First-principles data

Cd2AsP3 (C2) by DFT (PBEsol) => mass density 4.870 g cm⁻³, average nearest-neighbor distance ⟨d_NN⟩ 2.349 Å, cell parameter a 9.021 Å, lattice constant b 7.591 Å, c lattice constant 4.486 Å, conventional unit-cell parameter β 119.3 °